Simulation summary

| Formula | Theory | Remark | Result |
|---|---|---|---|
| amorphous Sb40Te24S36 | r²SCAN+rVV10 | a learned potential made the glass | harmonic heat capacity (100 K) 0.197 J/(g K); harmonic heat capacity (150 K) 0.230 J/(g K); harmonic heat capacity (200 K) 0.247 J/(g K); harmonic heat capacity (250 K) 0.256 J/(g K); harmonic heat capacity (300 K) 0.261 J/(g K); harmonic heat capacity (400 K) 0.267 J/(g K) |
| amorphous 33.9Na2O-66.1SiO2 (mol%) | r²SCAN+rVV10 | a learned potential made the glass | harmonic heat capacity (100 K) 0.377 J/(g K); harmonic heat capacity (150 K) 0.545 J/(g K); harmonic heat capacity (200 K) 0.670 J/(g K); harmonic heat capacity (250 K) 0.768 J/(g K); harmonic heat capacity (300 K) 0.845 J/(g K); harmonic heat capacity (400 K) 0.958 J/(g K) |
| amorphous 60SiO2·40ZnO | r²SCAN+rVV10 | a learned potential made the glass | harmonic heat capacity (100 K) 0.257 J/(g K); harmonic heat capacity (150 K) 0.378 J/(g K); harmonic heat capacity (200 K) 0.476 J/(g K); harmonic heat capacity (250 K) 0.555 J/(g K); harmonic heat capacity (300 K) 0.619 J/(g K); harmonic heat capacity (400 K) 0.714 J/(g K) |
| amorphous 95SiO2·5GeO2 | r²SCAN+rVV10 | a learned potential made the glass; the cells have voids | harmonic heat capacity (100 K) 0.254 J/(g K); harmonic heat capacity (150 K) 0.399 J/(g K); harmonic heat capacity (200 K) 0.521 J/(g K); harmonic heat capacity (250 K) 0.624 J/(g K); harmonic heat capacity (300 K) 0.711 J/(g K); harmonic heat capacity (400 K) 0.846 J/(g K) |
| amorphous Ge42Si14Te27Se17 | r²SCAN+rVV10 | a learned potential made the glass | harmonic heat capacity (500 K) 0.295 J/(g K); harmonic heat capacity (600 K) 0.298 J/(g K) |
| amorphous Si64B18H13C5 at 2.414 g/cm³ | r²SCAN+rVV10 | a learned potential made the glass | harmonic heat capacity (100 K) 0.297 J/(g K); harmonic heat capacity (150 K) 0.476 J/(g K); harmonic heat capacity (200 K) 0.620 J/(g K); harmonic heat capacity (250 K) 0.731 J/(g K); harmonic heat capacity (300 K) 0.815 J/(g K); harmonic heat capacity (400 K) 0.928 J/(g K) |
| amorphous Si57N43 (2.510 g/cm3) | r²SCAN+rVV10 | a learned potential made the glass | harmonic heat capacity (100 K) 0.206 J/(g K); harmonic heat capacity (150 K) 0.368 J/(g K); harmonic heat capacity (200 K) 0.508 J/(g K); harmonic heat capacity (250 K) 0.623 J/(g K); harmonic heat capacity (300 K) 0.716 J/(g K); harmonic heat capacity (400 K) 0.847 J/(g K) |
| amorphous Si0.95B0.05O0.067N1.272 | r²SCAN+rVV10 | a learned potential made the glass | harmonic heat capacity (100 K) 0.157 J/(g K); harmonic heat capacity (150 K) 0.307 J/(g K); harmonic heat capacity (200 K) 0.450 J/(g K); harmonic heat capacity (250 K) 0.578 J/(g K); harmonic heat capacity (300 K) 0.687 J/(g K); harmonic heat capacity (400 K) 0.853 J/(g K) |
| amorphous Hf0.57La0.43O1.127N0.438 | r²SCAN+rVV10 | a learned potential made the glass | harmonic heat capacity (100 K) 0.132 J/(g K); harmonic heat capacity (150 K) 0.186 J/(g K); harmonic heat capacity (200 K) 0.227 J/(g K); harmonic heat capacity (250 K) 0.255 J/(g K); harmonic heat capacity (300 K) 0.276 J/(g K); harmonic heat capacity (400 K) 0.301 J/(g K) |
| amorphous Ni80Ta9P6Al5 | r2SCAN | a learned potential made the glass; some cells are partly ordered | harmonic heat capacity (500 K) 0.363 J/(g K); harmonic heat capacity (600 K) 0.367 J/(g K) |
| amorphous 77Ta2O5·23Y2O3 | r²SCAN+rVV10 | a learned potential made the glass | harmonic heat capacity (100 K) 0.135 J/(g K); harmonic heat capacity (150 K) 0.198 J/(g K); harmonic heat capacity (200 K) 0.247 J/(g K); harmonic heat capacity (250 K) 0.283 J/(g K); harmonic heat capacity (300 K) 0.311 J/(g K); harmonic heat capacity (400 K) 0.347 J/(g K) |
| amorphous Si5B60N27H8 (2.475 g/cm3) | r²SCAN+rVV10 | a learned potential made the glass | harmonic heat capacity (100 K) 0.164 J/(g K); harmonic heat capacity (150 K) 0.353 J/(g K); harmonic heat capacity (200 K) 0.562 J/(g K); harmonic heat capacity (250 K) 0.764 J/(g K); harmonic heat capacity (300 K) 0.947 J/(g K); harmonic heat capacity (400 K) 1.24 J/(g K) |
| amorphous Ni56Ir28P16 | r2SCAN | a learned potential made the glass | harmonic heat capacity (500 K) 0.264 J/(g K); harmonic heat capacity (600 K) 0.266 J/(g K) |
| amorphous Fe65Ge35 | r2SCAN | a learned potential made the glass | harmonic heat capacity (100 K) 0.243 J/(g K); harmonic heat capacity (150 K) 0.314 J/(g K); harmonic heat capacity (200 K) 0.348 J/(g K); harmonic heat capacity (250 K) 0.367 J/(g K); harmonic heat capacity (300 K) 0.377 J/(g K); harmonic heat capacity (400 K) 0.389 J/(g K) |
| amorphous 33.6Al2O3·26.4Y2O3·40HfO2 | r²SCAN+rVV10 | a learned potential made the glass | harmonic heat capacity (500 K) 0.515 J/(g K); harmonic heat capacity (600 K) 0.535 J/(g K) |
| amorphous Fe82Ta6B12 | r2SCAN | a learned potential made the glass | harmonic heat capacity (500 K) 0.410 J/(g K); harmonic heat capacity (600 K) 0.416 J/(g K) |